Task: estimate the r²SCAN+rVV10+SOC result for rhombohedral B₂GaInN₄ (R3m).
Answer: hole mass (harmonic mean over directions) 0.580 m_e

Q: What does TM give for trigonal Br₂Mg₂Se (P3̄m1)?
A: The hole mass (harmonic mean over directions) is 0.555 m_e.

Task: estimate the PBEsol result for trigonal BaInP (P3m1).
Answer: hole mass (harmonic mean over directions) 0.345 m_e, shear modulus (Hill average) 22.00 GPa, Young's modulus (Hill average) 55.35 GPa, elastic constant C11 72.63 GPa and elastic constant C12 18.95 GPa

Task: estimate the PBEsol result for triclinic GaIn₃S₂Se₄ (P1) (remark: doubtful).
Answer: hole mass (harmonic mean over directions) 1.145 m_e

Task: estimate the OFR2 result for AgCuPbSiTe4 (I-4).
Answer: hole mass (harmonic mean over directions) 0.368 m_e

Q: What does LDA give for monoclinic Cd₄Mg₂SSeTe₄ (Cm)?
A: The hole mass (harmonic mean over directions) is 0.209 m_e and the energy of mixing from MgCd2STe2 and MgCd2SeTe2 in the P3m1 structure is -0.570 meV/atom.

Task: estimate the r²SCAN+SOC result for orthorhombic CdS₃SeZn₃ (Amm2).
Answer: hole mass (harmonic mean over directions) 0.393 m_e

Q: What does PBEsol give for orthorhombic C₅Si₄Sn (Imm2)?
A: The hole mass (harmonic mean over directions) is 0.585 m_e, the shear modulus (Hill average) is 158.1 GPa, the Young's modulus (Hill average) is 375.8 GPa, the Poisson's ratio (Hill average) is 0.189 and the Vickers hardness (empirical estimate) is 23.87 GPa.

Task: estimate the PBEsol result for Li2YScSe3S (Pm).
Answer: hole mass (harmonic mean over directions) 0.585 m_e, shear modulus (Hill average) 31.04 GPa, Young's modulus (Hill average) 76.80 GPa, highest zone-centre vibration of the computed cell 314.2 cm⁻¹, energy of mixing from Li2YScSe4 and Li2YScS4 in the P2/m structure 1.940 meV/atom and Poisson's ratio (Hill average) 0.237

Q: What does r²SCAN+SOC give for Cd2Pb2STe3 (P3m1)?
A: The hole mass (harmonic mean over directions) is 0.328 m_e.

Task: estimate the HSE06 result for hexagonal AgF₂Na (P6₃/mmc) (remark: doubtful).
Answer: hole mass (harmonic mean over directions) 8.249 m_e

Task: estimate the PBEsol result for orthorhombic CdInO₄Sc (Imma) (remark: doubtful).
Answer: hole mass (harmonic mean over directions) 2.543 m_e

Task: estimate the PBEsol+D3(BJ) result for Mg2Zn2CdS5 (Cm).
Answer: hole mass (harmonic mean over directions) 0.669 m_e

Task: estimate the PBEsol result for monoclinic S₄Sc₄SeTe (C2/m).
Answer: hole mass (harmonic mean over directions) 0.284 m_e, shear modulus (Hill average) 33.88 GPa, Young's modulus (Hill average) 84.56 GPa, Poisson's ratio (Hill average) 0.248 and longitudinal speed of sound in a polycrystal 5.224 km/s

Task: estimate the r2SCAN result for monoclinic Br₂IIn (C2/m) (remark: doubtful).
Answer: hole mass (harmonic mean over directions) 0.679 m_e

Task: estimate the LDA result for Ca4TeO3 (Pm-3m).
Answer: hole mass (harmonic mean over directions) 0.410 m_e, shear modulus (Hill average) 51.27 GPa, Young's modulus (Hill average) 125.3 GPa, highest zone-centre vibration of the computed cell 434.0 cm⁻¹, Poisson's ratio (Hill average) 0.222 and longitudinal speed of sound in a polycrystal 6.166 km/s

Q: What does vdW-DF2 give for monoclinic Pb₂S₂SeSn₂Te (Cm)?
A: The hole mass (harmonic mean over directions) is 0.271 m_e and the energy of mixing from Pb2Sn2S3Te and Pb2Sn2Se3Te in the Cm structure is -0.342 meV/atom.

Task: estimate the AM05 result for Ba2SF2 (P-3m1) (remark: doubtful).
Answer: hole mass (harmonic mean over directions) 2.302 m_e

Q: What does r²SCAN+rVV10 give for trigonal Sc₄Se₇Sn (P3̄m1)?
A: The hole mass (harmonic mean over directions) is 0.787 m_e.

Task: estimate the LDA result for MgPb4S5 (R3m).
Answer: hole mass (harmonic mean over directions) 0.773 m_e

Q: What does PBEsol give for tetragonal Ag₂Cu₂Te₄Ti (I4̄2m)?
A: The hole mass (harmonic mean over directions) is 0.514 m_e, the shear modulus (Hill average) is 20.41 GPa, the Young's modulus (Hill average) is 54.39 GPa, the elastic constant C11 is 72.87 GPa and the elastic constant C12 is 39.76 GPa.

Task: estimate the LDA result for orthorhombic Al₃As₂P (Imm2).
Answer: hole mass (harmonic mean over directions) 0.272 m_e

Q: What does rMS-RPBEl give for monoclinic AgHgPS₄ (Pc)?
A: The hole mass (harmonic mean over directions) is 0.887 m_e.

Task: estimate the vdW-DF3-opt2 result for orthorhombic Al₂As₃Ga (C222).
Answer: hole mass (harmonic mean over directions) 0.167 m_e